Crystal, Symmetry, Case, Method, Remark, Result
trigonal Ca2Pd4InSn, P-3m1, "(10-10) surface, 11.8 Å film", DFT (PBEsol), -, specific surface energy 1.26 J m-2
rhombohedral Pt2Ag3, R-3m, "(10-11) surface, 4.8 Å film", DFT (r2SCAN), -, work function Φ 4.94 eV
hexagonal TiVMo2N4, P-6m2, "(11-20) surface, 4.2 Å film", PBEsol+DMFT, -, largest long-lived d-shell local moment in the paramagnetic state 0.284 μB; instantaneous d-shell moment (maximum over sites) 1.763 μB; mass enhancement factor 1.261
rhombohedral MgSc2MnO6, R-3, "(11-20) surface, 7.9 Å film", r2SCAN+rVV10, -, magnetic moment per atom 0.30 μB per atom
Sc2CoGa, Fm-3m, "(110) surface, 9.0 Å film", DFT (r2SCAN), not the ground state, DOS within ~0.2 eV of EF 0.602 states/eV per atom; degree of spin polarisation around EF -42.54 %; max. atomic spin moment ms 1.397 μB
Ca2CuO3, Immm, "Cl substituting for O (next to 2 Cu), 1 in 15", r2SCAN-L, doubtful: it includes the strain energy of another functional's geometry, ΔE_sub 3.09 eV
Na3ScF6, P21/c, "(001) surface, 16.2 Å film", HISS, -, calculated band gap Eg 9.26 eV
L11 PdAg, R-3m, "neutral Pd vacancy, 32-atom cell", DFT (r2SCAN), -, "avg. 1NN radial relaxation around the defect (+ outward, − inward) -0.024 Å; maximum host-atom displacement Δr_max 0.046 Å"
tetragonal BaLaS2F, P4/nmm, -, MS0, doubtful: it includes the strain energy of another functional's geometry, ΔHf -2.82 eV per atom
ScGaAl8N10, Cm, -, DFT (r2SCAN), -, ΔHf -1.56 eV per atom
tetragonal Fe6CoPt2Ni, P4mm, "(110) surface, 3.8 Å film", SevenNet-l3i5 (machine-learned potential), -, specific surface energy 1.39 J m-2
tetragonal Ta4Nb4Mo, I4/mmm, -, r2SCAN+SOC, doubtful: it includes the strain energy of another functional's geometry, ΔHf -0.05 eV per atom
orthorhombic Zn3SSeTe, Imm2, -, hybrid DFT (HSE06), -, a-axis lattice constant 4.082 Å; cell parameter along the b axis 4.083 Å; length of lattice vector c 17.19 Å; density ρ 5.040 g cm⁻³; mean distance to the closest neighbouring atom 2.461 Å; smallest interatomic separation 2.398 Å
orthorhombic La2Sb, Pnma, "(010) surface, 10.1 Å film", hybrid DFT (HSE06), -, work function Φ 2.99 eV
In2AlP3, Cmc21, -, PET-OMat-S (machine-learned potential), -, V/N 24.4 Å3/atom
monoclinic Ga4SeS3, Cm, -, r2SCAN+D3(BJ), -, density ρ 4.230 g cm⁻³; mean distance to the closest neighbouring atom 2.344 Å; a-axis lattice constant 15.82 Å; cell parameter along the b axis 3.625 Å; length of lattice vector c 6.271 Å; interaxial angle β in the conventional cell 97.54 °
V7Ru5, Cmmm, -, DFT (r2SCAN), -, a-axis lattice constant 4.210 Å; cell parameter along the b axis 12.64 Å; length of lattice vector c 5.964 Å; density ρ 9.017 g cm⁻³; mean distance to the closest neighbouring atom 2.550 Å; smallest interatomic separation 2.521 Å
trigonal WMoAs2Br2, P3m1, "neutral As vacancy (next to 3 W), 24-atom cell", r2SCAN+D3(BJ), -, net spin magnetization integrated over the cell 1.001 μB; max. atomic spin moment ms 0.261 μB
tetragonal Ta3Nb4Rh, P4/mmm, -, PET-OMat-S (machine-learned potential), -, ΔHf -0.10 eV per atom
L12 PdCu3, -, "Mg on the Pd site, 1 in 8", BEEF-vdW, doubtful, DOS within ~0.4 eV of EF 0.298 states/eV per atom
K2CaSn2S4, C2/m, "(100) surface, 19.5 Å film", TM, doubtful: it includes the strain energy of another functional's geometry, specific surface energy 0.32 J m-2
tetragonal SrAu2ZnGa, I-4m2, "neutral interstitial Sr, 25-atom cell, from the pure elements", vdW-DF-C09, doubtful: it includes the strain energy of another functional's geometry, defect formation energy 1.33 eV
trigonal HfZrCSb, P-3m1, "(11-20) surface, 6.8 Å film", DFT (PBEsol), -, work function Φ 3.86 eV
Ruddlesden–Popper Cs2PbCl2I2, -, -, BEEF-vdW, -, V/N 47.5 Å3/atom
monoclinic CdHg2Se3, Cc, "(010) surface, 19.5 Å film", DFT (r2SCAN), -, specific surface energy 0.27 J m-2
monoclinic CsKIn2I4, P2/m, "neutral Cs vacancy, 32-atom cell", DFT (PBEsol), -, calculated width of the largest electronic gap close to EF 1.517 eV; calculated ε(lowest unoccupied) − ε(highest occupied) 0.131 eV
monoclinic lithium monoarsenide, P2_1/c, "(001) surface, 9.4 Å film", WC, -, E_vac − E_VBM 3.85 eV
monoclinic V2Ru3Ir3, Pm, "neutral Ir vacancy (site 2 of 3), 32-atom cell", hybrid DFT (HSE06), -, DOS within ~0.4 eV of EF 0.680 states/eV per atom
Mo2GaC MAX phase, -, "Sn on the Ga site, 1 in 8", DFT (PBEsol), -, DOS within ~0.4 eV of EF 0.595 states/eV per atom
hexagonal La2PdCuGe2, P-6m2, "(11-20) surface, 8.6 Å film", optB88-vdW, -, calculated band gap Eg 0.00 eV
Sn2Ge6SeS3Te4, Pm, -, DFT (r2SCAN), doubtful, conduction-band effective mass 0.36 m₀
monoclinic AgMnBr3, C2/m, "(010) surface, 12.2 Å film", DFT (r2SCAN), -, magnetic moment per atom 1.00 μB per atom